First-principles data

PET-OMAD-S (machine-learned potential) predicts that the (10-10) surface of CaZnSn (P63mc) (12.0 Å film) has a specific surface energy of 1.21 J/m². r2SCAN+D3(BJ) gives substitutional antimony on the tellurium site (Sb_Te) (site 1 of 2) in Hf2Se3Te (P3m1) (1 in every 8 substituted) a lattice constant a of 3.790 Å, a unit cell dimension c of 25.52 Å, a doped-site bond distance d_avg, averaged over the 3 nearest neighbours of 2.920 Å and a ΔV/V (per-atom volumes) of -0.415 %.